Calculated properties

According to r2SCAN, NaCd2ZnF8 (space group Cmmm) has an energy above hull of 46 meV/atom, a cohesive energy of 3.34 eV/atom and a density of 4.63 g/cm³.
At the r²SCAN+rVV10 level, BaAg$_2$GeTeSe$_3$ (space group P1, No. 1) shows an electrons per atom (filled shells, Ag 4d) of 9.8, a band centre from the valence band top (filled shells, Ag 4d) of -4.50 eV, an electrons per atom (filled shells, Ba 5p) of 6.0, a band centre from the valence band top (filled shells, Ba 5p) of -13.93 eV, an electrons per atom (filled shells, Ge 4s) of 1.3 and a band centre from the valence band top (filled shells, Ge 4s) of -10.61 eV.